Computed values

Formula	Symmetry	Case	Theory	E<sub>vac</sub> − E<sub>F</sub> [eV]
Zr2TiC3	Immm	(001) surface, 14.6 Å film	PBEsol	3.28
InBi	-	slab cut parallel to the (100) plane, approximately 7 Å thick, with As on the outermost Bi sites	PBE	4.39